[r²SCAN] Zn5Cd3S6Se2 in P3m1, #156: hole mass (harmonic mean over directions) = 0.463 m_e
[r²SCAN] ZnHgCd2Te4 in Cm, #8: hole mass (harmonic mean over directions) = 0.162 m_e
[HSE] high-temperature hexagonal barium aluminate, uniaxially strained by +2.4% along [0001] (remark: doubtful): hole mass (harmonic mean over directions) = 1.968 m_e
[GGA-PBEsol] cadmium sulfide in R3m, #160, at 1.5 gigapascals: hole mass (harmonic mean over directions) = 0.323 m_e; vs measured: CdS (P63mc) at ambient pressure: hole mass 0.8 m_e (300 K)
[r²SCAN+D3(BJ)] CI3F in Pnma, #62, at 6 gigapascals: hole mass (harmonic mean over directions) = 0.748 m_e
[GGA-PBEsol] Na2CsPO4 in I-42m, #121, fixed CsNa2VO4 cell (remark: doubtful): hole mass (harmonic mean over directions) = 2.401 m_e
[rMGGAC] Ag3TlZrS4 in P-43m: hole mass (harmonic mean over directions) = 0.898 m_e
[mTASK] K2SiAsP in Ima2 (remark: doubtful): hole mass (harmonic mean over directions) = 1.242 m_e
[DFT-LDA] InBiF6 in R-3, #148: hole mass (harmonic mean over directions) = 2.165 m_e, shear modulus (Hill average) = 13.55 GPa, Young's modulus (Hill average) = 37.99 GPa, elastic constant C11 = 81.08 GPa, elastic constant C12 = 56.24 GPa
[r²SCAN] TaLaSrBaO6 in Cm, #8 (remark: doubtful): hole mass (harmonic mean over directions) = 3.317 m_e
[GGA-PBEsol] CsCl-type strontium selenide: hole mass (harmonic mean over directions) = 0.324 m_e
[MGGAC] C2ClNO in P-1, #2 (remark: doubtful): hole mass (harmonic mean over directions) = 4.511 m_e